With LAK on r2SCAN geometries, we obtain for an O atom (bonded to 1 In, 1 Ga and 1 Zn; 3.16 Å from the defect) at an O vacancy (charge +2; the missing O was bonded to 1 In, 1 Ga and 1 Zn; nearest metals Zn at 2.3 Å, In at 2.6 Å, Ga at 2.7 Å, Zn at 3.2 Å and In at 3.4 Å) in amorphous InGaZnO4 (a-InGaZnO4) (remark: such values missed their lab check; a learned potential made the glass) a ¹⁷O C_Q of 5.16 MHz.